Computed values

crystal, space group, case, theory, remark, defect formation enthalpy ΔHf [eV]
Pt4PdS8, R-3m, "neutral S vacancy (3-fold site), 26-atom cell, from the pure elements", r2SCAN-L, doubtful: it includes the strain energy of another functional's geometry, 2.00
WMoS4, -, "neutral Mo vacancy in a sheet, 24-atom cell, from the pure elements", r²SCAN, -, 7.17
Al4Ru5Ti, P4/mmm, "neutral Ru vacancy (site 1 of 3), 40-site supercell, all Δμ = 0 relative to the elemental phases", r2SCAN+SOC, doubtful: it includes the strain energy of another functional's geometry, 1.40
Ag12GaSn3, P4/mmm, "neutral Ag vacancy (site 1 of 5), 32-atom cell, from the pure elements", GGA-PBEsol, -, 0.83
Al3InSr2Zn4, P-4m2, "neutral interstitial Sr, 30-site supercell, all Δμ = 0 relative to the elemental phases", rev-vdW-DF2, doubtful: it includes the strain energy of another functional's geometry, 3.30
Ga9NAs8, P31m, "neutral As interstitial, 36-atom cell, from the pure elements", optPBE-vdW, doubtful: it includes the strain energy of another functional's geometry, 3.09
NbPt9Zr2, P4/mmm, "neutral antisite Nb on the Zr sublattice, 24-site supercell, all Δμ = 0 relative to the elemental phases", GGA-PBEsol, -, 2.12
FeGa12Mn, Amm2, "neutral Ga vacancy (next to 1 Fe, 9 Ga and 1 Mn), 28-site supercell, all Δμ = 0 relative to the elemental phases", r2SCAN+SOC, doubtful: a label or description may not fit the structure that was computed, -0.51